compound, case, method, instantaneous restoring force experienced by the SiF3 moiety at time 17.8 fs [eV/Å], instantaneous restoring force experienced by the SiF3 moiety at time 37.3 fs [eV/Å], instantaneous restoring force experienced by the SiF3 moiety at time 59.8 fs [eV/Å], instantaneous restoring force experienced by the SiF3 moiety at time 89.8 fs [eV/Å], instantaneous restoring force experienced by the SiF3 moiety at time 131.8 fs [eV/Å]
(2×1)-reconstructed Si0.5Ge0.5(100) surface with one H bonded to each dimer atom and 2.4 HF per nm² added afterward, "recoil ejection of SiF3 from the surface, kick along the outward normal to the group SiF3 as a whole, which has 1 Si-Ge bond to the surface and whose Si lies 1.01 Å below the highest atom, 1.22 nm² cell at 0 K, one trajectory after a recoil of 4.088 eV", r²SCAN molecular dynamics, 1.75, 1.85, 1.69, 1.40, 0.58